Calculated properties

We ran r2SCAN on CuCrF4 in I41md and found that its magnetic moment is 0.50 μB per atom.
When La2TiFeO6 in R-3 is calculated with PBE, the density of states within about 0.2 eV of the Fermi level is 0.310 states/eV per atom, the spin polarisation near the Fermi level is -100 % and the largest spin moment on one atom is 3.374 μB.
When CuVSeTe in Pmm2 is calculated with PBE (remark: doubtful: it includes the strain energy of another functional's geometry), the formation energy is -0.15 eV per atom.
When an isolated sheet of GeBiSbTe4 (in-plane uniaxial ε = +2%, ⊥ shortest lattice translation, other dimensions kept constant) is calculated with HSE06, the computed band gap is 0.45 eV.
When TaPtSe4 in C2/c is calculated with optB88-vdW (remark: doubtful: it includes the strain energy of another functional's geometry), the formation energy is -0.51 eV per atom.
We ran PBE on HfCo3C2 in P6/mmm and found that its formation energy is -0.12 eV per atom.
When AgCo in P3m1 is calculated with vdW-DF-cx (remark: doubtful: it includes the strain energy of another functional's geometry), the formation energy is 0.28 eV per atom.
We ran rev-vdW-DF2 on Si5C4Ge in I-4 (+1% (001) biaxial strain, out-of-plane dimension fixed) and found that its computed band gap is 0.95 eV.
We ran r2SCAN on Cd2MnZnS4 in Cm and found that its largest spin moment on one atom is 4.305 μB.
We ran Stillinger-Weber (force field) on CdZnS2 in P3m1 (+1.5% [1-100] uniaxial strain) and found that its volume is 22.3 Å³ per atom.
We ran LDA on Cu3O4 in I41/amd and found that its volume is 9.8 Å³ per atom.
When TiSi in Cmmm is calculated with PET-OMat-S (machine-learned potential), the lowest optical phonon at the zone centre (negative if imaginary) is 143.7 cm⁻¹.
We ran PBEsol on Ce2RuAlO6 in P4/mmm (under an applied pressure of 2.5 GPa) and found that its magnetic moment is 0.12 μB per atom.
When Pd4Au3Ag2In3 in P-3m1 (under an applied pressure of 12 GPa) is calculated with SCAN, the density of states within about 0.4 eV of the Fermi level is 0.305 states/eV per atom.
When Al3As2Sb in C222 is calculated with r2SCAN, the electron effective mass is 0.21 electron masses.
We ran PBE on CuAl2 in I4/mmm (remark: without LO-TO splitting) and found that its highest zone-center phonon is 270 cm⁻¹.